Relaxed structures from a DFT study of S on Si's site next to interstitial Ni in Si (Fd-3m)

They can include metastable forms, forms that only their symmetry keeps from distorting, and reference structures, such as a clean host or a free molecule. Many lattices were held, and may come from another functional. Learned potentials proposed many of the starting structures, and made any amorphous part.

A supercell with the defect (1 Ni, 1 S and 215 Si atoms, charge +2), relaxed in r2SCAN:
217
Lattice="16.3327 0 0 0 0 16.3327 0 -16.3327 0" pbc="T T T"
Ni 8.07 -0.17 0.23
Si 9.001 -2.212 0.521
Si 6.001 -15.552 0.606
Si 0.674 -15.65 0.68
Si 11.605 -15.643 0.69
Si 3.393 -12.923 0.676
Si 8.857 -12.893 0.69
Si 14.3 -12.922 0.686
Si 0.68 -10.203 0.681
Si 6.122 -10.204 0.679
Si 11.577 -10.2 0.686
Si 3.402 -7.487 0.681
Si 8.849 -7.494 0.679
Si 14.292 -7.483 0.679
Si 0.678 -4.765 0.681
Si 6.132 -4.787 0.675
Si 11.569 -4.769 0.669
Si 3.379 -2.039 0.678
Si 14.295 -2.043 0.677
Si 10.192 -14.303 2.019
Si 15.655 -14.286 2.045
Si 2.037 -11.563 2.048
Si 12.924 -11.575 2.042
Si 7.486 -11.547 2.048
Si 4.76 -8.846 2.041
Si 10.213 -8.844 2.044
Si 15.652 -8.843 2.043
Si 2.051 -6.114 2.038
Si 7.488 -6.139 2.042
Si 12.931 -6.123 2.044
Si 4.775 -3.393 2.001
Si 15.651 -3.404 2.04
Si 2.029 -0.677 2.043
Si 12.951 -0.679 2.047
Si 4.743 -14.254 2.09
Si 10.232 -3.419 2.089
S 7.417 -0.56 2.251
Si 3.382 -15.651 3.409
Si 14.3 -15.647 3.41
Si 0.679 -12.926 3.407
Si 6.131 -12.9 3.418
Si 11.557 -12.941 3.411
Si 3.399 -10.202 3.405
Si 8.851 -10.198 3.41
Si 14.288 -10.21 3.406
Si 0.685 -7.478 3.404
Si 6.123 -7.492 3.405
Si 11.572 -7.485 3.405
Si 3.416 -4.75 3.408
Si 8.845 -4.787 3.408
Si 14.291 -4.762 3.403
Si 0.674 -2.042 3.404
Si 11.59 -2.031 3.411
Si 8.867 -15.596 3.496
Si 6.081 -2.077 3.464
Si 2.034 -14.283 4.774
Si 7.457 -14.258 4.807
Si 12.931 -14.291 4.764
Si 4.755 -11.554 4.776
Si 10.208 -11.565 4.765
Si 15.651 -11.566 4.766
Si 2.039 -8.843 4.765
Si 7.486 -8.844 4.769
Si 12.933 -8.846 4.765
Si 4.765 -6.127 4.76
Si 10.215 -6.132 4.774
Si 15.652 -6.123 4.762
Si 2.04 -3.399 4.76
Si 7.517 -3.408 4.773
Si 12.937 -3.406 4.772
Si 4.752 -0.651 4.781
Si 10.212 -0.704 4.782
Si 15.654 -0.679 4.768
Si 0.676 -15.651 6.13
Si 11.567 -15.641 6.128
Si 3.4 -12.925 6.131
Si 8.857 -12.914 6.143
Si 14.289 -12.927 6.127
Si 0.678 -10.205 6.126
Si 6.124 -10.201 6.132
Si 11.572 -10.208 6.125
Si 3.399 -7.484 6.125
Si 8.847 -7.489 6.13
Si 14.294 -7.486 6.125
Si 0.68 -4.764 6.123
Si 6.113 -4.763 6.123
Si 11.572 -4.765 6.129
Si 3.397 -2.05 6.129
Si 14.293 -2.04 6.129
Si 6.12 -15.648 6.154
Si 8.848 -2.044 6.151
Si 4.754 -14.282 7.5
Si 10.209 -14.287 7.494
Si 15.647 -14.288 7.487
Si 2.038 -11.565 7.489
Si 7.481 -11.562 7.494
Si 12.93 -11.566 7.488
Si 10.209 -8.851 7.487
Si 4.76 -8.842 7.487
Si 15.652 -8.846 7.487
Si 2.038 -6.125 7.485
Si 7.488 -6.122 7.483
Si 12.934 -6.127 7.486
Si 4.76 -3.404 7.488
Si 10.215 -3.41 7.496
Si 15.655 -3.403 7.484
Si 2.041 -0.675 7.486
Si 7.484 -0.68 7.501
Si 12.927 -0.682 7.484
Si 14.286 -15.651 8.846
Si 0.676 -12.928 8.846
Si 3.4 -10.205 8.848
Si 14.291 -10.207 8.848
Si 0.679 -7.487 8.847
Si 6.121 -7.484 8.846
Si 11.572 -7.491 8.843
Si 3.397 -4.768 8.847
Si 8.846 -4.769 8.849
Si 14.295 -4.766 8.844
Si 0.681 -2.045 8.845
Si 6.118 -2.047 8.849
Si 11.572 -2.042 8.849
Si 3.395 -15.651 8.852
Si 8.848 -15.65 8.852
Si 6.124 -12.926 8.853
Si 11.572 -12.927 8.851
Si 8.848 -10.211 8.851
Si 2.034 -14.29 10.207
Si 7.487 -14.289 10.209
Si 12.931 -14.287 10.209
Si 4.76 -11.566 10.209
Si 10.21 -11.571 10.213
Si 15.652 -11.567 10.208
Si 7.484 -8.852 10.205
Si 2.04 -8.847 10.208
Si 12.931 -8.847 10.208
Si 4.759 -6.127 10.206
Si 10.208 -6.134 10.201
Si 15.652 -6.126 10.207
Si 2.039 -3.405 10.206
Si 7.48 -3.409 10.202
Si 12.935 -3.405 10.203
Si 4.756 -0.685 10.203
Si 10.211 -0.679 10.206
Si 15.651 -0.68 10.202
Si 0.674 -15.651 11.567
Si 6.118 -15.654 11.554
Si 11.57 -15.654 11.569
Si 3.393 -12.926 11.564
Si 8.846 -12.935 11.575
Si 14.293 -12.929 11.57
Si 0.679 -10.207 11.569
Si 6.12 -10.212 11.573
Si 11.571 -10.209 11.569
Si 3.4 -7.489 11.568
Si 8.849 -7.497 11.56
Si 14.292 -7.488 11.568
Si 0.679 -4.768 11.568
Si 6.121 -4.768 11.564
Si 11.575 -4.775 11.555
Si 3.397 -2.045 11.566
Si 8.845 -2.048 11.552
Si 14.296 -2.048 11.564
Si 4.75 -14.303 12.913
Si 10.229 -14.277 12.937
Si 15.651 -14.291 12.93
Si 2.038 -11.569 12.931
Si 7.488 -11.576 12.935
Si 12.936 -11.564 12.928
Si 4.76 -8.85 12.929
Si 10.208 -8.851 12.928
Si 15.653 -8.846 12.929
Si 2.04 -6.128 12.927
Si 7.477 -6.145 12.911
Si 12.93 -6.128 12.929
Si 4.756 -3.41 12.923
Si 10.197 -3.421 12.902
Si 15.652 -3.406 12.928
Si 2.032 -0.687 12.923
Si 7.477 -0.689 12.904
Si 12.938 -0.677 12.92
Si 11.577 -2.078 14.245
Si 8.837 -15.665 14.261
Si 14.292 -15.654 14.292
Si 3.384 -15.646 14.279
Si 0.677 -12.929 14.291
Si 6.096 -12.943 14.273
Si 11.581 -12.919 14.301
Si 3.401 -10.211 14.29
Si 8.845 -10.208 14.292
Si 14.295 -10.207 14.291
Si 0.681 -7.488 14.29
Si 6.122 -7.493 14.288
Si 11.572 -7.493 14.289
Si 3.399 -4.768 14.288
Si 8.859 -4.802 14.257
Si 14.291 -4.768 14.288
Si 0.675 -2.044 14.289
Si 6.126 -2.045 14.273
Si 7.485 -8.848 15.65
Si 4.758 -6.132 15.645
Si 10.209 -6.136 15.649
Si 7.468 -3.455 15.602
Si 2.034 -3.41 15.645
Si 4.736 -0.707 15.627
Si 10.277 -0.654 15.626
Si 15.653 -0.681 15.65
Si 2.036 -14.291 15.654
Si 7.524 -14.253 15.65
Si 12.948 -14.277 15.652
Si 4.765 -11.571 15.655
Si 10.222 -11.551 15.651
Si 15.656 -11.564 15.653
Si 2.043 -8.847 15.652
Si 12.937 -8.845 15.652
Si 15.654 -6.126 15.651
Si 12.931 -3.402 15.651
